Computed values

| compound | symmetry | functional | result |
|---|---|---|---|
| Pd3PtGe4 | Pm, #6 | PET-MAD-S 1.6 (machine-learned potential) | lowest optical phonon frequency at Γ (imaginary shown as negative) 71.51 cm^-1 |
| Na3VO4 | P-43m, #215 | GGA-PBEsol | lowest optical phonon frequency at Γ (imaginary shown as negative) 121.2 cm^-1; ε∞ (isotropic average) 2.682; average lattice thermal conductivity at 300 K 5.933 W m⁻¹ K⁻¹; orientation-averaged phonon thermal conductivity at 300 K for isotopically pure material 5.939 W m⁻¹ K⁻¹; long-wavelength refractive index n∞ averaged over polarisation directions 1.638; birefringence n∥ − n⊥ relative to the optic axis 0.000 |